According to r²SCAN, La2Ir9Pb2B4 [P6/mmm] has a heat of formation of -0.51 eV per atom.
At the r²SCAN level, Os₆U₂B [Fm3̄m] shows a heat of formation of -0.30 eV per atom.
According to r2SCAN+rVV10, Mn₂OSe [P4̄m2] has a heat of formation of -1.39 eV per atom.
According to r2SCAN+rVV10, Mn₂BiNaO₆ [R3] has a heat of formation of -1.88 eV per atom.
At the r²SCAN level, Re₂USiC [Cmcm] shows a heat of formation of -0.37 eV per atom.
At the r²SCAN level, LaTa3O9 [P-3m1] shows a heat of formation of -3.26 eV per atom.
At the GGA-PBE level, Hf2PdCu [Amm2] shows a heat of formation of -0.38 eV per atom.
At the r2SCAN+U level, Mg₄Mn₅As₆O₂₄ [I4̄] shows a heat of formation of -2.05 eV per atom.
According to r²SCAN, YGaWO6 [P312] has a heat of formation of -2.71 eV per atom.
According to GGA-PBE, Fe₃LaSi₂ [Imma] has a heat of formation of -0.42 eV per atom.
According to r²SCAN, Os₃W₂V₃ [P4̄m2] has a heat of formation of -0.17 eV per atom.
According to r²SCAN, AgI [P42/mmc] has a heat of formation of -0.22 eV per atom. Measurements on AgI (iodargyrite, P63mc) find a formation enthalpy of -14.91 kcal/mol (298 K).
At the r²SCAN level, LiScBe2Si2 [P-3m1] shows a heat of formation of -0.36 eV per atom.
At the GGA-PBE level, Ni₂LaB₂ [I4/mmm] shows a heat of formation of -0.36 eV per atom.
According to r2SCAN+rVV10, AuMn₄Rb₂As₃ [P4/mmm] has a heat of formation of -0.49 eV per atom.
At the r2SCAN+rVV10 level, ordered Cs₀.₅K₀.₅ScI₃ [P6̄] shows a heat of formation of -1.47 eV per atom.